Calculated properties

Ag3F7Zn2 [#139], at 16 GPa by revTPSS => calculated band gap 1.1 eV
AsRbZn [#194] by TASK => calculated band gap 1.5 eV